DFT results

tetragonal Cu3SbSe4(1 1 2) surface in I-42m
functional: r2SCAN
adsorption energy of whole H2O in r2SCAN: -0.29 eV

lithiotantite (LiO8Ta3), (0 0 1) surface
functional: band alignment in G0W0 (on r2SCAN's bands)
ionisation energy by G0W0: 10.43 eV
electron affinity by G0W0 at the most stable face: 4.79 eV

BaZn12 in I4/mmm, (110) surface
functional: r2SCAN
remark: on the BaZn2 side of (110), with the saddle 0.06 eV below the gas
barrier to splitting gaseous H2O in r2SCAN: 0.00 eV

trigonal CuN36W17Zn18 in P3m1
functional: r2SCAN
volume: 9.9 Å³ per atom

monoclinic Mn3O8P2 in P21/c
functional: HSE06
computed least direct gap: 5.01 eV

monoclinic HfS3 in P21/m, neutral S vacancy (V_S)
functional: r2SCAN+rVV10
change of the net moment by a vacancy: 0.00 μB

CaCd2Zn in Cmcm
functional: r2SCAN
mean energy of a set of vacancies: 0.77 eV

tetragonal GeIn2P4Zn in I-42m
functional: r2SCAN
formation energy: -0.30 eV per atom

cubic CaPb15Se16 in Im-3m
functional: HSE06
computed band gap: 0.74 eV

cubic Ga26N27Sn in Fm-3m
functional: r2SCANh
net magnetic moment: 0.00 μB per atom

tetragonal SbSnTl2(1 1 1) surface in P4mm
functional: r2SCAN
surface energy: 0.31 J/m²

monoclinic CaF5Mn in C2/c
functional: r2SCAN+U
net magnetic moment: 0.00 μB per atom

tetragonal Ge3Si in P-4m2, Mg interstitial (Mg_i)
functional: the study of a defect (r2SCAN, against HSE06's band edges)
defect's formation energy in mid-gap, under the growth that favours it: 2.55 eV
interstitial's formation energy in mid-gap, from its element: 2.03 eV

Lu2Te4O11 in C2/c, (001) surface
functional: r2SCAN
semilocal electron affinity: 1.75 eV
semilocal ionisation energy: 5.62 eV

Hf2TiO6 in Pbcn
functional: a fit to the RPA's screening (on r2SCAN's bands)
inverse range of the screening: 1.45 Å⁻¹

Ni2HfSb in P63/mmc
functional: r2SCAN+rVV10
shear modulus: 72 GPa
Young's modulus: 190 GPa